Computed values

| Crystal | Space group | Case | Theory | Remark | Result |
|---|---|---|---|---|---|
| Ti2MoRu | P4/mmm | neutral Mo vacancy, 32-atom cell | r2SCAN+D3(BJ)-ATM+SOC | - | electronic DOS in a window of about ±0.4 eV centered on the Fermi energy 0.888 states/eV per atom |
| TiCo2Al3 | P4/mmm | neutral titanium on the cobalt site, vs. pure elements, 24 atoms/cell | MS-B86bl | doubtful: it includes the strain energy of another functional's geometry | defect formation energy 2.38 eV |
| Lu3NbO7 | Cmcm | - | PBEsol | - | directionally averaged hole effective mass (harmonic mean) 3.420 m_0 |
| Ba2Ca2PBiO | I4mm | neutral barium vacancy (14-fold site), vs. pure elements, 35 atoms/cell | PET-OMat-S (machine-learned potential) | - | defect formation energy 2.93 eV |
| CaPtGe (001) surface | P2_13 | slab thickness = 12.9 Å | PBEsol | - | electronic DOS in a window of about ±0.2 eV centered on the Fermi energy 0.469 states/eV per atom |
| FeCoPtNi | R3m | - | MACE-MPA-0 (machine-learned potential) | - | wavenumber of the lowest-lying optical phonon at the Brillouin zone centre (negative if imaginary) 66.51 cm^-1 |
| CoNi2Cu | P4/mmm | - | PET-OMat-S (machine-learned potential) | - | G_H 83.46 GPa; polycrystalline Young's modulus (Hill) 217.1 GPa; elastic stiffness c11 321.1 GPa; elastic stiffness c12 74.72 GPa; elastic stiffness c13 148.3 GPa; elastic stiffness c33 245.5 GPa |
| PdAuAgIn (100) surface | I-4m2 | slab thickness = 6.2 Å | PBEsol | - | electronic DOS in a window of about ±0.2 eV centered on the Fermi energy 0.397 states/eV per atom |
| ordered TiPtGe0.6Si0.4 | R3m | - | MACE-MPA-0+D3(BJ) (machine-learned potential) | - | G_H 58.17 GPa; polycrystalline Young's modulus (Hill) 157.9 GPa; elastic stiffness c11 265.4 GPa; elastic stiffness c12 146.7 GPa; elastic stiffness c13 139.1 GPa; elastic stiffness c33 276.7 GPa |
| YbRu2P2 | I4/mmm | neutral ruthenium on the phosphorus site, 25-site supercell | optB88-vdW | - | electronic DOS in a window of about ±0.4 eV centered on the Fermi energy 0.563 states/eV per atom |
| Ba2Al | C2/m | - | MS-B86bl | - | theoretical E_g 0.00 eV |
| Rh4NiIn5 (110) surface | P4/mmm | slab thickness = 6.6 Å | HSEsol | - | theoretical E_g 0.00 eV |
| ordered Cs0.2Rb0.8Br (110) surface | I4/mmm | slab thickness = 6.9 Å | PET-OMat-S (machine-learned potential) | - | surface energy per unit area 0.08 J m⁻² |
| Zr4GaSnN2 | P-6m2 | neutral tin vacancy, 32-site supercell | r2SCAN | - | average displacement of first-nearest-neighbor atoms away from the defect site -0.013 angstrom; maximum change in position of a host atom 0.075 angstrom |
| ordered ScTa0.5Nb0.5O4 | P2 | - | MACE-MPA-0 (machine-learned potential) | - | atomic volume 12.0 Å³/atom |
| Pd4BiP | Cm | - | r2SCAN | - | electronic DOS in a window of about ±0.4 eV centered on the Fermi energy 0.361 states/eV per atom |